Calculated properties

We ran r2SCAN+rVV10 on Cr1 F5 K2 O1 (Cmcm, no. 63) and found that its formation energy per atom is -2.83 eV/atom. We ran DFT (r2SCAN) on Cs2N3Br (P4/mbm) and found that its formation energy per atom is -0.87 eV/atom. When Mo4 S2 Se3 Te3 (Pm, no. 6) is calculated with PET-OMat-S (machine-learned potential) (remark: doubtful: it includes the strain energy of another functional's geometry), the formation energy per atom is -0.55 eV/atom. When Hg1 Te6 Zn5 (P31m, no. 157) is calculated with DFT-PBEsol, the formation energy per atom is -0.35 eV/atom. When Al2 As1 P1 (R-3m, no. 166) is calculated with optB88-vdW (remark: doubtful: it includes the strain energy of another functional's geometry), the formation energy per atom is -0.34 eV/atom. When Sc2Zn3Si (Fmmm) is calculated with DFT-PBEsol, the formation energy per atom is -0.51 eV/atom. When Ge2 Mo1 V2 (P4/mbm, no. 127) is calculated with DFT (LDA), the formation energy per atom is -0.22 eV/atom. When Br6 Cd1 V2 (C2/m, no. 12) is calculated with DFT (LDA) (remark: not the ground state; doubtful: it includes the strain energy of another functional's geometry), the formation energy per atom is -0.99 eV/atom. When Cu4 La3 Pt2 (C2/m, no. 12) is calculated with DFT-PBEsol, the formation energy per atom is -0.53 eV/atom. We ran hybrid DFT (HSE06) on Bi1 Lu1 O4 (I41/a, no. 88) and found that its formation energy per atom is -1.98 eV/atom. When Al1 Cu2 Ga1 O4 (Imm2, no. 44) is calculated with LAK (remark: doubtful: it includes the strain energy of another functional's geometry), the formation energy per atom is -2.00 eV/atom. When Co2 Ni1 Ta1 (I-4m2, no. 119) is calculated with DFT-PBEsol, the formation energy per atom is -0.24 eV/atom. When C1 Hf1 N4 Y4 (I4/m, no. 87) is calculated with DFT-PBEsol, the formation energy per atom is -1.64 eV/atom. We ran DFT (r2SCAN) on I3 Rb1 Zn1 (C2/m, no. 12) and found that its formation energy per atom is -1.27 eV/atom. When Bi1 La2 Sb1 Sc2 (I4mm, no. 107) is calculated with SevenNet-0 (machine-learned potential), the formation energy per atom is -0.82 eV/atom. When La2ZnCrO6 (R-3) is calculated with DFT-PBEsol, the formation energy per atom is -2.67 eV/atom.